Formula	Space group	System	Functional	Result
rhombohedral CsAsTe2	R3m	-	PBEsol+D3(BJ)	ΔE_f -0.5 eV/atom
orthorhombic Sr2PdPtAg2Ge4	C222	-	r2SCAN	ΔE_f -0.5 eV/atom
tetragonal Na2SrAsF	P4/mmm	-	r2SCAN	ΔE_f -1.8 eV/atom
orthorhombic ordered Ge0.5Si0.5O2	Cmmm	-3% equibiaxial strain in (001), other strain components zero	r2SCAN	average nearest-neighbor distance 1.765 Å; shortest Ge nearest-neighbour distance 1.837 Å; longest Ge bond length in the first coordination shell 1.848 Å